Simulation summary

- TiTaO4 (P2/c): PBEsol magnetic moment per atom 0.2 μ_B/atom
- Pd4NiCoSn2 (Pmmm): MS1 magnetic moment per atom 0.2 μ_B/atom